First-principles data

DFT (r2SCAN) gives zirconium substituting for hafnium (site 3 of 3) in Ti₂Hf₅C₇ (P1̄) (1 in 10) a substitutional energy of 0.19 eV.

DFT (PBEsol) predicts that arsenic substituting for sulfur in HfCuNS (R3̄m) (1 in 8) has a substitutional energy of 1.70 eV.

MACE-MPA-0 (machine-learned potential) predicts that tin substituting for hafnium (site 5 of 5) in Hf₅Se₇Te₃ (P3m1) (1 in 15) (remark: doubtful: it includes the strain energy of another functional's geometry) has a substitutional energy of 3.00 eV.

SevenNet-l3i5+D3(BJ) (machine-learned potential) gives Ir substituting for Cu in CuC2N3 (Cmcm) (1 in 6) a substitutional energy of 2.17 eV.

DFT (PBEsol) predicts that silicon substituting for phosphorus (next to 1 B) in Ga₂B₃P₅ (Imm2) (1 in 15) has a substitutional energy of 1.23 eV.

DFT (r2SCAN) gives niobium substituting for titanium in Sn₄CuTi (P4/mcc) (1 in 4) a substitutional energy of 0.20 eV.

DFT (LDA) gives cadmium substituting for antimony in InCu₄Sb (F4̄3m) (1 in 4) (remark: doubtful: it includes the strain energy of another functional's geometry) a substitutional energy of -0.60 eV.

r2SCAN+D3(BJ) predicts that Te substituting for Si in Ca3SiO (Imma) (1 in 6) (remark: doubtful: it includes the strain energy of another functional's geometry) has a substitutional energy of -0.53 eV.

DFT (PBEsol) gives gold substituting for copper (next to 7 La and 2 Ru) in Cu₃RuLa₄ (Pmm2) (1 in 12) a substitutional energy of -1.22 eV.

hybrid DFT (HSE06) predicts that sulfur substituting for nitrogen (next to 3 Ta and 3 Ti) in W₂TaTi₂N₅ (P3m1) (1 in 20) has a substitutional energy of 2.20 eV.

PET-MAD-S 1.6 (machine-learned potential) predicts that indium substituting for silver in Cu₇Ag (Cmmm) (1 in 4) has a substitutional energy of -0.12 eV.

PET-OMat-S (machine-learned potential) gives As substituting for P (site 1 of 3) in Y2Co12P7 (P-6) (1 in 14) a substitutional energy of 0.89 eV.

DFT (PBEsol) gives bismuth substituting for tin in PtSn₃S₇Te (R3m) (1 in 6) a substitutional energy of 1.03 eV.

hybrid DFT (HSE06) gives silicon substituting for phosphorus (site 1 of 5) in Al₅GaP₅As (Pm) (1 in 10) a substitutional energy of 3.06 eV.

r2SCAN+D3(BJ) predicts that Hf substituting for V in Na3VF6 (P21/c) (1 in 4) has a substitutional energy of -2.47 eV.

r2SCAN+D3(BJ) predicts that indium substituting for hafnium in SnZr₂HfSe₈ (P3̄m1) (1 in 4) has a substitutional energy of 3.87 eV.

MACE-MPA-0 (machine-learned potential) gives cadmium substituting for silver (6-fold site) in AgTeO₃ (P2₁/m) (1 in 8) a substitutional energy of -1.49 eV.

AM05 predicts that chromium substituting for gold in In₂Au (Fm3̄m) (1 in 8) (remark: doubtful: it includes the strain energy of another functional's geometry) has a substitutional energy of 2.14 eV.

r2SCAN+D3(BJ) gives indium substituting for tin (site 2 of 2) in Sn₂TaZrS₈ (P2/m) (1 in 4) a substitutional energy of 0.08 eV.

PET-OMat-S (machine-learned potential) predicts that hafnium substituting for indium (site 1 of 5) in AlIn₅As₂Sb₄ (Pm) (1 in 10) has a substitutional energy of 0.63 eV.

MACE-MPA-0+D3(BJ) (machine-learned potential) gives tellurium substituting for chlorine (site 2 of 2) in InClBr₂ (P1) (1 in 8) a substitutional energy of 2.43 eV.

hybrid DFT (HSE06) gives gallium substituting for titanium in TiHfN₂O (I4mm) (1 in 5) (remark: doubtful: it includes the strain energy of another functional's geometry) a substitutional energy of 6.05 eV.

PET-OMat-S (machine-learned potential) gives gold substituting for copper in SnCuCoSc (F4̄3m) (1 in 8) a substitutional energy of -0.02 eV.

r2SCAN+D3(BJ) predicts that lithium substituting for cadmium in Cd₂GeAs₄ (Pnma) (1 in 8) has a substitutional energy of -0.53 eV.

hybrid DFT (HSE06) gives gallium substituting for indium in In₂PtCa₈ (P1̄) (1 in 6) (remark: doubtful: it includes the strain energy of another functional's geometry) a substitutional energy of 0.26 eV.

BEEF-vdW predicts that tungsten substituting for bismuth in Bi₂Pd₃S₂ (I2₁3) (1 in 8) (remark: doubtful: it includes the strain energy of another functional's geometry) has a substitutional energy of 3.75 eV.

DFT (PBEsol) gives silicon substituting for aluminum (site 2 of 5) in Al₅In₃PAs₇ (Cm) (1 in 15) (remark: doubtful) a substitutional energy of 1.58 eV.

hybrid DFT (HSE06) gives sulfur substituting for oxygen in SnYBa₂O₆ (Fm3̄m) (1 in 18) a substitutional energy of -0.99 eV.

DFT (PBEsol) gives magnesium substituting for manganese in FeMn₃Hf₂ (R3̄m) (1 in 12) a substitutional energy of 1.79 eV.

DFT (PBEsol) predicts that Ta substituting for Hf in HfCo2Al (Fm-3m) (1 in 8) has a substitutional energy of 0.31 eV.

DFT (r2SCAN) predicts that Cd substituting for Pd in Pd3AuSn2Sb6 (R-3) (1 in 6) has a substitutional energy of 1.57 eV.

rMS-RPBEl gives lead substituting for indium in InPd₂S₃ (P3̄m1) (1 in 6) (remark: doubtful: it includes the strain energy of another functional's geometry) a substitutional energy of 0.35 eV.